Simulation summary

Crystal	Space group	Method	Remark	ΔH_mix relative to MoCo3 (P63/mmc) and MoPt3 (P63/mmc) [meV atom⁻¹]
MoCoPt2	Cmcm	DFT-LDA	doubtful: it includes the strain energy of another functional's geometry	34.12